crystal; symmetry; functional; shear modulus [GPa]; E [GPa]
molybdenum phosphide (Mo2P); #11; DFT (r2SCAN); 133; 337
B2 Ca1 F8; #119; DFT (r2SCAN); 16; 42
Ge1 Lu7 Nb7 O32 W1; #3; DFT (r2SCAN); 66; 173
TmTiGe; P4/nmm; DFT (r2SCAN); 63; 156